At the RPBE level, substitutional Cl (Cl_Nb) in the off-centre configuration in niobium disilicide (No. 180) (remark: not checked against measurements) shows a relative formation energy of Cl (most stable site = 0) under extreme Nb-rich conditions, at which a native defect forms at no energy cost of 5.04 eV, a relative formation energy of Cl (most stable site = 0) under extreme Si-rich conditions, at which a native defect forms at no energy cost of 0.00 eV and a ΔEf relative to the most stable Cl site (midpoint chemical potentials) of 1.89 eV.
At the DFT-PBEsol level, off-center Cl on Si's site in ZrSi (Cmcm) (remark: not checked against measurements) shows a relative formation energy of Cl (most stable site = 0) under extreme Zr-rich conditions, at which a native defect forms at no energy cost of 0.00 eV, a relative formation energy of Cl (most stable site = 0) under extreme Si-rich conditions, at which a native defect forms at no energy cost of 1.15 eV and a ΔEf relative to the most stable Cl site (midpoint chemical potentials) of 0.00 eV.
At the DFT-r2SCAN level, interstitial Cl in CuAl (C2/m) (cell with β = 125°) (remark: not checked against measurements; a host atom left its site as it relaxed) shows a relative formation energy of Cl (most stable site = 0) under extreme Cu-rich conditions, at which a native defect forms at no energy cost of 0.85 eV, a relative formation energy of Cl (most stable site = 0) under extreme Al-rich conditions, at which a native defect forms at no energy cost of 1.01 eV and a ΔEf relative to the most stable Cl site (midpoint chemical potentials) of 0.78 eV.
At the DFT-r2SCAN level, Cl on Ca's site in Al4Ca (I4/mmm) (remark: not checked against measurements) shows a relative formation energy of Cl (most stable site = 0) under extreme Al-rich conditions, at which a native defect forms at no energy cost of 0.00 eV, a relative formation energy of Cl (most stable site = 0) under extreme Ca-rich conditions, at which a native defect forms at no energy cost of 2.93 eV and a ΔEf relative to the most stable Cl site (midpoint chemical potentials) of 1.13 eV.
At the DFT-PBEsol level, off-center Cl on Al's site in Al2Y (Fd-3m) (remark: not checked against measurements) shows a relative formation energy of Cl (most stable site = 0) under extreme Al-rich conditions, at which a native defect forms at no energy cost of 1.82 eV, a relative formation energy of Cl (most stable site = 0) under extreme Y-rich conditions, at which a native defect forms at no energy cost of 0.00 eV and a ΔEf relative to the most stable Cl site (midpoint chemical potentials) of 0.02 eV.
According to DFT-r2SCAN, Cl_Si in palladium monosilicide (No. 62) (remark: not checked against measurements) has a relative formation energy of Cl (most stable site = 0) under extreme Pd-rich conditions, at which a native defect forms at no energy cost of 0.00 eV, a relative formation energy of Cl (most stable site = 0) under extreme Si-rich conditions, at which a native defect forms at no energy cost of 0.20 eV and a ΔEf relative to the most stable Cl site (midpoint chemical potentials) of 0.00 eV.
At the RPBE level, substitutional Cl (Cl_Si) in the off-centre configuration in lutetium monosilicide (No. 63) (remark: not checked against measurements) shows a relative formation energy of Cl (most stable site = 0) under extreme Lu-rich conditions, at which a native defect forms at no energy cost of 0.00 eV, a relative formation energy of Cl (most stable site = 0) under extreme Si-rich conditions, at which a native defect forms at no energy cost of 0.92 eV and a ΔEf relative to the most stable Cl site (midpoint chemical potentials) of 0.00 eV.
At the DFT-r2SCAN level, Cl_Si in pentatungsten trisilicide (No. 140) (Si on Wyckoff site 8h) (remark: not checked against measurements) shows a relative formation energy of Cl (most stable site = 0) under extreme W-rich conditions, at which a native defect forms at no energy cost of 0.00 eV, a relative formation energy of Cl (most stable site = 0) under extreme Si-rich conditions, at which a native defect forms at no energy cost of 1.75 eV and a ΔEf relative to the most stable Cl site (midpoint chemical potentials) of 0.81 eV.